Calculated properties

formula  symmetry  case  functional  remark  result
Ti<sub>5</sub>Si<sub>3</sub>  P6<sub>3</sub>/mcm  substitutional zinc on the silicon site (Zn<sub>Si</sub>), chemical-potential range limited by precipitation of the pure elements or by vacancies forming spontaneously, without other compounds as competing phases  r2SCAN  not checked against measurements  solution energy of Zn under Ti-rich conditions, relative to bulk Zn -0.34 eV; solution energy of Zn under Si-rich conditions, relative to bulk Zn 1.83 eV
amorphous-phase AlN  -  one He atom, deepest energy well in a single cell, centered 2.29 Å from the closest atom of the undisturbed matrix, with a closest contact of 2.34 Å between He and Al  rev-vdW-DF2 on r2SCAN+rVV10 geometries  not checked against measurements; a learned potential made the glass  E(host + dissolved gas) − E(host) − E(free gas) 0.59 eV
WSi<sub>2</sub>  I4/mmm  substitutional platinum on the tungsten site (Pt<sub>W</sub>), chemical-potential range limited by precipitation of the pure elements or by vacancies forming spontaneously, without other compounds as competing phases  RPBE on r2SCAN geometries  not checked against measurements; may not be converged with the cell's size  solution energy of Pt under W-rich conditions, relative to bulk Pt 1.81 eV; solution energy of Pt under Si-rich conditions, relative to bulk Pt 0.90 eV
TiAlN<sub>2</sub>  I4<sub>1</sub>/amd  substitutional platinum on the titanium site (Pt<sub>Ti</sub>), alloy with an ordered atomic arrangement  r2SCAN  not checked against measurements  defect formation energy of dissolved Pt, chemical potentials fixed by bulk Pt and bulk Ti 6.89 eV
one extra Ga atom in 7% F fluorosilicate glass (SiOF)  -  charge state +1, E<sub>F</sub> at midgap, averaged over the lowest-energy site of each cell  r2SCAN  not checked against measurements; the glass is a bond-switching model  formation energy with μ_Ga = E(bulk Ga) 0.97 eV; solution energy relative to a free Ga atom -1.86 eV
Al<sub>3</sub>Sc  Pm-3m  substitutional hafnium on the scandium site (Hf<sub>Sc</sub>), chemical-potential range limited by precipitation of the pure elements or by vacancies forming spontaneously, without other compounds as competing phases  RPBE on r2SCAN geometries  not checked against measurements  solution energy of Hf under Al-rich conditions, relative to bulk Hf -1.53 eV; solution energy of Hf under Sc-rich conditions, relative to bulk Hf 0.22 eV
amorphous SiCN:H with a hydrogen content of 39 at.% (simulation cell Si<sub>36</sub>N<sub>22</sub>C<sub>28</sub>H<sub>54</sub>)  -  one CO2 molecule, deepest energy well in a single cell, centered 2.84 Å from the closest atom of the undisturbed matrix, with a closest contact of 2.66 Å between O and H  r2SCAN on r2SCAN+rVV10 geometries  not checked against measurements; the glass is a bond-switching model; for the intact gas, which may also react with the glass  E(host + dissolved gas) − E(host) − E(free gas) -0.18 eV
VN  P-6m2  substitutional aluminum on the nitrogen site (Al<sub>N</sub>), chemical-potential range limited by precipitation of the pure elements or by vacancies forming spontaneously, without other compounds as competing phases  RPBE on r2SCAN geometries  not checked against measurements; a structure wasn't relaxed in its final electronic state  solution energy of Al under V-rich conditions, relative to bulk Al 6.58 eV; solution energy of Al under N-rich conditions, relative to bulk Al 8.53 eV
TiSi<sub>2</sub>  Fddd  substitutional niobium on the silicon site (Nb<sub>Si</sub>)  RPBE on r2SCAN geometries  not checked against measurements  defect formation energy of dissolved Nb, chemical potentials fixed by bulk Nb and bulk Si 1.41 eV
RhSi  Pnma  H bound to the Si vacancy, H neighboring 3 Rh, incl. Si vacancy formation, μ_H from H<sub>2</sub>(g), μ_Si from pure Si  RPBE on rescaled r2SCAN geometries  not checked against measurements  dissolution energy neglecting zero-point vibrations 2.55 eV; heat of solution with the ZPE correction calculated in r2SCAN 2.58 eV
single interstitial Re atom in a-Ta<sub>36</sub>Si<sub>14</sub>N<sub>50</sub>  -  initially placed in the largest voids and relaxed, averaged over sites  r2SCAN  not checked against measurements; a learned potential made the glass; the glass settled further at some sites  formation energy with μ_Re = E(bulk Re) 0.95 eV
Mo2C  Pbcn  Al on C's site  optB86b-vdW on r2SCAN geometries  not checked against measurements  defect formation energy of dissolved Al, carbon chemical potential from diamond, Al from its bulk 4.89 eV
TiAl<sub>3</sub>  I4/mmm  substitutional iridium on the titanium site (Ir<sub>Ti</sub>), chemical-potential range limited by precipitation of the pure elements or by vacancies forming spontaneously, without other compounds as competing phases  optB86b-vdW on r2SCAN geometries  not checked against measurements  solution energy of Ir under Ti-rich conditions, relative to bulk Ir 0.17 eV; solution energy of Ir under Al-rich conditions, relative to bulk Ir -1.45 eV
WC  P-6m2  substitutional silver on the carbon site (Ag<sub>C</sub>), chemical-potential range limited by precipitation of the pure elements or by vacancies forming spontaneously, without other compounds as competing phases  r2SCAN  not checked against measurements  solution energy of Ag under W-rich conditions, relative to bulk Ag 9.85 eV; solution energy of Ag under C-rich conditions, relative to bulk Ag 10.31 eV
single interstitial La atom in a-ZrO<sub>2</sub>  -  charge state +3, E<sub>F</sub> at midgap, averaged over the lowest-energy site of each cell  PBEsol on r2SCAN geometries  not checked against measurements; a learned potential made the glass; this method may prefer other sites  formation energy with μ_La = E(bulk La) -5.88 eV; solution energy relative to a free La atom -10.63 eV
fluorosilicate glass (SiOF) with 7% F (modelled as Si36F8O68)  -  one Kr atom, at one cell's lowest site, centred 3.35 Å from the nearest atom of the undisturbed glass, closest contact Kr to F 3.39 Å  r2SCAN+rVV10  not checked against measurements; the glass is a bond-switching model  E(host + dissolved gas) − E(host) − E(free gas) -0.27 eV; E<sub>sol</sub>(with ZPE) − E<sub>sol</sub>(without ZPE) 0.00 eV
Ta<sub>2</sub>N  P-31m  substitutional ruthenium on the nitrogen site (Ru<sub>N</sub>), energetically preferred inequivalent site, rich-limit μ set by the bulk elements or by vacancies forming spontaneously, secondary compounds excluded  RPBE on r2SCAN geometries  not checked against measurements  solution energy of Ru under Ta-rich conditions, relative to bulk Ru 4.14 eV; solution energy of Ru under N-rich conditions, relative to bulk Ru 6.49 eV
Si<sub>30</sub>C<sub>10</sub>O<sub>55</sub>H<sub>30</sub> model of organosilicate glass (SiCOH) with a methyl-to-silicon ratio of 1:3  -  one Xe atom, deepest energy well in a single cell, centered 3.25 Å from the closest atom of the undisturbed matrix, with a closest contact of 3.30 Å between Xe and H  PBE0-D3(BJ) on r2SCAN+rVV10 geometries  not checked against measurements; the glass is a bond-switching model  E(host + dissolved gas) − E(host) − E(free gas) -0.39 eV
ZrB<sub>2</sub>  P6/mmm  substitutional cobalt on the zirconium site (Co<sub>Zr</sub>)  optB86b-vdW on r2SCAN geometries  not checked against measurements; may not be converged with the cell's size  defect formation energy of dissolved Co, chemical potentials fixed by bulk Co and bulk Zr 4.73 eV
one excess Sr atom in organosilicate low-k dielectric (SiCOH) with 1/4 of bridges as CH<sub>2</sub>  -  q = 0, ensemble mean over amorphous models, lowest-energy site in each  r2SCAN+rVV10 on r2SCAN geometries  not checked against measurements; the glass is a bond-switching model  formation energy with μ_Sr = E(bulk Sr) -0.21 eV; solution energy relative to a free Sr atom -2.19 eV
Mo  Im-3m  titanium substitutional (Ti<sub>Mo</sub>)  r2SCAN  not checked against measurements  heat of solution of Ti from bulk titanium -0.91 eV
an extra Li atom in amorphous SrTiO3  -  charge +1, Fermi level at mid-gap, mean over cells' lowest sites  PBEsol on r2SCAN geometries  not checked against measurements; a learned potential made the glass  formation energy with μ_Li = E(bulk Li) -2.40 eV; solution energy relative to a free Li atom -4.08 eV
amorphous-phase SiO<sub>2</sub>  -  one CO molecule, deepest energy well in a single cell, centered 3.07 Å from the closest atom of the undisturbed matrix, with a closest contact of 3.04 Å between C and O  r2SCAN on r2SCAN+rVV10 geometries  not checked against measurements; a learned potential made the glass  E(host + dissolved gas) − E(host) − E(free gas) -0.07 eV
TaSi<sub>2</sub>  P6<sub>2</sub>22  substitutional manganese on the silicon site (Mn<sub>Si</sub>)  RPBE on r2SCAN geometries  not checked against measurements  defect formation energy of dissolved Mn, chemical potentials fixed by bulk Mn and bulk Si 0.93 eV